Crystal	System	Theory	Remark	Bond length d(Mo-O) [Å]	Lower end of the Mo–Mo bond-length range [Å]	Upper end of the Mo–Mo bond-length range [Å]	Length of the Mo-C bond to the adsorbed species [Å]	Length of the Mo-Ru bond to the adsorbed species [Å]
Mo(110), with half a layer of O in threefold hollows (2×1)	surface Mo atom (bonded to O and 10 Mo, and to C and Ru of the adsorbate; 1.2 Å below the adsorbate-free surface's top heavy atom; one of 2 alike) beside reacted tricarbonyl(1,3-cyclohexadiene)ruthenium (split into C8H8O2Ru (on Mo and O) and CO (on Mo)), coverage 0.89 per nm²	r2SCAN+rVV10	other products may be lower	2.16	2.60	3.16	2.14	2.65